Simulation summary

At the r2SCAN meta-GGA level, Ge diffusion along the Σ11 (113)[1-10] symmetric tilt grain boundary in fcc Cu (remark: this method missed its lab check) shows a diffusion barrier of the Ge_CuV_Cu pair along [1-10] of 0.43 eV and a diffusion barrier of the Ge_CuV_Cu pair along [33-2] of 0.88 eV.